Calculated properties

Crystal; Space group; Functional; Theoretical energy band gap [eV]; measured
Ta2NbO7F; Cmmm; HSE; 3.22; -
HfSnO₄; Cmmm, no. 65; HSE; 4.12; -
gamma-Y2Si2O7; P21/c; r²SCAN; 5.61; -
tetragonal WO₃; P4/nmm, no. 129; r2SCANh; 1.64; WO3 (P21/c): band gap 2.75 eV (crystalline)
MgGe₂O₅; Pbam, no. 55; HSE; 4.86; -
K₂PdP₂; Cmcm, no. 63; HSE; 1.85; -
KAsTeO6; P312; DD-RSH-CAM with spin-orbit coupling; 7.33; -
ScTe₂; Immm, no. 71; r2SCAN+U+rVV10; 0.00; -
BeSiSbP; Cc, no. 9; G0W0 with spin-orbit coupling; 1.43; -
SnS₂O₆F₂; P2₁/c, no. 14; PBE0; 6.43; -
Sr₃Ga₄O₉; P1̄, no. 2; r2SCAN0; 5.79; -
Bi3AsSe3; R3m; HSE; 0.06; -
RbNb2PSe10; Pc; HSEsol; 1.76; -
MgZrI₆; P3̄1c, no. 163; HSE; 2.52; -
KMn6O12; I4/m; HSE; 1.44; -
Cu₂CdGeTe₂S₂; C2, no. 5; HSE; 1.10; -